Computed values

| Compound | Symmetry | System | Functional | Remark | Result |
|---|---|---|---|---|---|
| MoTe2 (2H polytype, P63/mmc) containing 5.4×10²⁰ Nb atoms per cm³ on 4.17% of its Mo lattice sites | - | bulk layered compound, periodic impurities in the neutral charge state, lattice vectors from r2SCAN+rVV10 before doping, SOC off | r2SCAN on r2SCAN+rVV10 geometries | not checked against measurements | p/N_A 1 |
| interstitial H in amorphous In-Sn-Zn-O with an In:Sn:Zn atomic ratio of 1:1:1 | - | structure 2, 150 atoms per cell | DD-PBE0 | a learned potential made the glass; not checked against measurements | +1/-1 charge-state transition level measured downward from the CBM (each charge at its preferred site, non-hydride configurations excluded at -1) -0.93 eV; thermodynamic (+1/-1) level measured downwards from the conduction band minimum, with the site optimized separately for each charge state -0.43 eV |
| amorphous In-Ga-Zn oxide (In:Ga:Zn = 10:1:1) | - | O atom (bonded to 3 In; 3.74 Å from the defect) at interstitial H (charge +1; as a hydroxyl; nearest metals Zn at 2.5 Å, In at 2.8 Å, In at 2.9 Å, In at 3.0 Å and In at 3.0 Å) | LAK on r2SCAN geometries | such values missed their lab check; a learned potential made the glass; the structure isn't a minimum in HSE06; includes a lasting rearrangement of the glass | ¹⁷O C_Q 5.24 MHz |
| wet-etch step in which HF and H3O⁺ cleave the Si-O bond of Si(C6H5)(OH)2-OSiH3, a cluster representing a low-κ film or a silane monolayer, in aqueous solution | - | associative route in 1 M pre-associated etchant with 3 extra explicit solvent waters | PBE0-D3(BJ)/SMD//B3LYP-D4 | this method missed its lab check | effective activation Gibbs energy at 25 °C (maximum rise above the lowest preceding minimum, reactants included) 56.5 kJ/mol; log10(k_Eyring/s⁻¹) per bond at 25 °C with 1 mol/L pre-associated etchant 2.9 |
| amorphous ternary oxide containing indium and gallium in a mole ratio of 1 to 2 | - | Ga atom (neighbours O at 1.85, 1.96, 2.03 and 2.04 Å; H at 1.75 Å; nearest metal Ga at 2.94 Å; 1.75 Å from the defect) at an O vacancy holding two H (charge +2; as one H on metal and a hydroxyl; the missing O was bonded to 1 In and 2 Ga; nearest metals Ga at 1.9 Å, In at 2.2 Å, Ga at 2.5 Å, Ga at 2.8 Å and Ga at 3.6 Å) | HSE06 ΔSCF on r2SCAN geometries | not checked against measurements; a learned potential made the glass; without the cell's charged background, about 0.2 eV higher per unit of positive charge | Ga 2p chemical shift in binding energy, referenced to the average of all Ga sites in the defect-free film 0.32 eV |
| bare m-ZrO2(-111) surface | - | O atom (bonded to C and Si, and to Zr of the surface; one of 3 alike) of intact adsorbed Si(OEt)4, adsorption density 0.75 nm⁻² | HSE06 ΔSCF on r2SCAN+rVV10 geometries | not checked against measurements | O 1s core-level shift relative to O bonded to C and Si in gas-phase TEOS 0.04 eV |
| amorphous InGaZnO4 with 6.9 OH/nm² | - | band of the Zn-C stretch of CH2 bonded to C and Zn (mixed with the Ga-O stretch of O bonded to Ga, In and Zn; one mode per cell) at the reacting site before the step O-H* + O-ZnEt* → (O)2Zn* + C2H6 (earlier: ZnEt2 binds at O-H and loses Et as C2H6), 1.2 nm² supercell | PBEsol | such values missed their lab check in r2SCAN+rVV10; one small patch, and a learned potential made the glass | harmonic wavenumber 531 cm^-1 |
| RhAl | Pm-3m | Cr migration by the vacancy mechanism, on Al's site, paired with a vacancy of Al, rich limits set by the pure elements or spontaneous vacancies, ignoring other compounds | RPBE on r2SCAN geometries | the same calculation in r2SCAN missed its lab check; diffusion in real samples may be far faster | activation energy of diffusion with equilibrium vacancies, Rh-rich 2.73 eV; activation energy of diffusion with equilibrium vacancies, Al-rich 4.32 eV |